At the r²SCAN level, an Y2Be2GeO7(201) slab (space group No. 113) (terminated by half a layer of O, with half a layer of O and O beneath) shows an offset of occupied surface levels above the VB edge of 0.60 eV, an E_CBM − E_SS (lowest unoccupied surface state) of 0.57 eV and an average surface stress (f_xx + f_yy)/2 (positive in tension) of 1.8 N/m.
According to r2SCAN+rVV10, a ZnGaAlTe4(110) slab (space group No. 82) (terminated by half a layer of GaTe2, with Te beneath) has an offset of occupied surface levels above the VB edge of 0.40 eV and an average surface stress (f_xx + f_yy)/2 (positive in tension) of 0.3 N/m.
At the r²SCAN level, a Gd4Zr3O12(111) slab (space group No. 2) (O-terminated, with O and O beneath) shows an offset of occupied surface levels above the VB edge of 0.25 eV and an average surface stress (f_xx + f_yy)/2 (positive in tension) of 3.0 N/m.
At the r²SCAN level, a gadolinium oxyfluoride(01-12) slab (space group No. 166) (OF-terminated, with Gd beneath) shows an offset of occupied surface levels above the VB edge of 0.21 eV and an average surface stress (f_xx + f_yy)/2 (positive in tension) of 2.3 N/m.
At the r2SCAN+U level, a 2H-barium nickelate(10-10) slab (space group No. 194) (Ba-terminated, with O beneath) shows an offset of occupied surface levels above the VB edge of 0.16 eV and an average surface stress (f_xx + f_yy)/2 (positive in tension) of 1.3 N/m.
At the r²SCAN level, an Y3Cu3Sb4(110) slab (space group No. 220) (terminated by half a layer of Sb, with YCu beneath) shows an offset of occupied surface levels above the VB edge of 0.16 eV, an E_CBM − E_SS (lowest unoccupied surface state) of 0.11 eV and an average surface stress (f_xx + f_yy)/2 (positive in tension) of 1.5 N/m.
At the r²SCAN level, a barium oxalate(012) slab (space group No. 2) (terminated by 2 O, with O beneath) shows an offset of occupied surface levels above the VB edge of 0.32 eV and an average surface stress (f_xx + f_yy)/2 (positive in tension) of 0.7 N/m.
At the r²SCAN level, a Zn2Ge3O8(110) slab (space group No. 212) (terminated by half a layer of Ge4O4, with 2 O beneath) shows an offset of occupied surface levels above the VB edge of 0.59 eV and an average surface stress (f_xx + f_yy)/2 (positive in tension) of -2.0 N/m.
According to r²SCAN, a NiIrF6(10-12) slab (space group No. 163) (terminated by 2 F, with 2 F beneath) has an offset of occupied surface levels above the VB edge of 0.16 eV, an E_CBM − E_SS (lowest unoccupied surface state) of 0.11 eV and an average surface stress (f_xx + f_yy)/2 (positive in tension) of 0.5 N/m.
According to r²SCAN, a SrCu2O3(101) slab (space group No. 65) (SrCu2O3-terminated, with SrCu2O3 beneath) has an offset of occupied surface levels above the VB edge of 0.14 eV, an E_CBM − E_SS (lowest unoccupied surface state) of 0.52 eV and an average surface stress (f_xx + f_yy)/2 (positive in tension) of 0.9 N/m.
At the r²SCAN level, the (100) face of forsterite (magnesium orthosilicate) (space group No. 62) (Mg-terminated, with 2 O beneath) shows an offset of occupied surface levels above the VB edge of 0.12 eV, an E_CBM − E_SS (lowest unoccupied surface state) of 0.89 eV and an average surface stress (f_xx + f_yy)/2 (positive in tension) of -2.0 N/m.
According to r2SCAN+U, a Ba4FeTaO8(010) slab (space group No. 65) (Ba2O2-terminated, with FeTaO4 beneath) has an offset of occupied surface levels above the VB edge of 0.13 eV and an average surface stress (f_xx + f_yy)/2 (positive in tension) of 1.4 N/m.
At the r²SCAN level, the (10-1) surface of Sr2TmSbO6 (space group P21/c) (ending in O over O and O) (remark: 4f levels left out) shows an offset of occupied surface levels above the VB edge of 0.66 eV, an E_CBM − E_SS (lowest unoccupied surface state) of 1.32 eV and an average surface stress (f_xx + f_yy)/2 (positive in tension) of 1.2 N/m.
At the r2SCAN+U level, the (001) surface of CaV4O9 (space group P4/n) (ending in Ca over 4 O and 4 V) shows an offset of occupied surface levels above the VB edge of 0.10 eV, an E_CBM − E_SS (lowest unoccupied surface state) of 0.31 eV and an average surface stress (f_xx + f_yy)/2 (positive in tension) of -0.1 N/m.
At the r²SCAN level, a rubidium oxalate(111) slab (space group No. 55) (O-terminated, with Rb beneath) shows an offset of occupied surface levels above the VB edge of 0.33 eV and an average surface stress (f_xx + f_yy)/2 (positive in tension) of 0.0 N/m.
At the r²SCAN level, an yttrium oxytungstate(011) slab (space group No. 19) (terminated by half a layer of O, with O beneath) shows an offset of occupied surface levels above the VB edge of 0.46 eV, an E_CBM − E_SS (lowest unoccupied surface state) of 0.17 eV and an average surface stress (f_xx + f_yy)/2 (positive in tension) of 1.0 N/m.
At the r2SCAN+rVV10 level, the (10-4) surface of KPrSiS4 (space group P21) (ending in K (out of K2Pr2Si2) over S, half a plane of K2Pr2Si2, 2 S, S, S, S, 2 S, KPr2Si2 (out of K2Pr2Si2) and 2 S) (remark: 4f levels left out) shows an offset of occupied surface levels above the VB edge of 0.12 eV, an E_CBM − E_SS (lowest unoccupied surface state) of 0.19 eV and an average surface stress (f_xx + f_yy)/2 (positive in tension) of 0.0 N/m.
According to r²SCAN, a CaFe2O4-type BaGd2O4(100) slab (terminated by half a layer of Ba, with O beneath) has an offset of occupied surface levels above the VB edge of 0.16 eV, an E_CBM − E_SS (lowest unoccupied surface state) of 1.14 eV and an average surface stress (f_xx + f_yy)/2 (positive in tension) of 0.3 N/m.
At the r²SCAN level, the (100) surface of AgInP2O7 (space group P21/c) (ending in O over O and P) shows an offset of occupied surface levels above the VB edge of 0.46 eV and an average surface stress (f_xx + f_yy)/2 (positive in tension) of 0.7 N/m.
According to r²SCAN, a LiGe2N3(110) slab (space group No. 36) (LiGeN-terminated, with N beneath) has an offset of occupied surface levels above the VB edge of 0.11 eV, an E_CBM − E_SS (lowest unoccupied surface state) of 0.34 eV and an average surface stress (f_xx + f_yy)/2 (positive in tension) of -0.8 N/m.
According to r²SCAN, the (110) surface of Sr2MgWO6 (space group Fm-3m) (ending in 2 O over Sr2MgWO2) has an offset of occupied surface levels above the VB edge of 0.33 eV and an average surface stress (f_xx + f_yy)/2 (positive in tension) of 0.1 N/m.
At the r²SCAN level, a rhombohedral holmium oxyfluoride(10-11) slab (F-terminated, with Ho beneath) (remark: 4f levels left out) shows an offset of occupied surface levels above the VB edge of 0.22 eV and an average surface stress (f_xx + f_yy)/2 (positive in tension) of 1.5 N/m.
According to r²SCAN, an alpha-cristobalite germanium dioxide(100) slab (space group No. 92) (GeO-terminated, with O beneath) has an offset of occupied surface levels above the VB edge of 0.53 eV and an average surface stress (f_xx + f_yy)/2 (positive in tension) of -2.2 N/m.
According to r²SCAN, the (101) surface of NbVO5 (space group Pnma) (ending in half a plane of O over Nb) has an offset of occupied surface levels above the VB edge of 0.41 eV and an average surface stress (f_xx + f_yy)/2 (positive in tension) of -0.6 N/m.